According to HSE06 on r2SCAN geometries, an O atom (bonded to 2 Ga and 1 Zn; 2.63 Å from the defect) at an O vacancy holding two H (charge 0; as two H on metals; the missing O was bonded to 2 Ga and 1 Zn; nearest metals Ga at 1.7 Å, Ga at 1.9 Å, Zn at 2.0 Å, Zn at 3.8 Å and In at 3.9 Å) in a-InGaZnO4 (remark: such values missed their lab check; a learned potential made the glass) has a ¹⁷O NMR quadrupolar coupling parameter C_Q of 3.52 MHz.